We ran DD-PBE0 on HSE06 geometries on O on N's site next to Si on Al's site in wurtzite AlN (P63mc) (charge +1, spin 1/2, about Cs symmetry, nucleus: N with 1 Si at 1.78 Å and 3 Al at 1.91 to 1.95 Å, 1.78 Å from the atom with the most spin) (remark: this charge is never the stable one) and found that its isotropic ¹⁴N hyperfine coupling a is 28.9 MHz, its axial ¹⁴N hyperfine coupling b (A∥ = a + 2b) is 3.69 MHz, its quadrupole coupling eQVzz/h of ¹⁴N is 0.96 MHz and its net spin on the atom (in its Voronoi cell) is 0.079 electrons.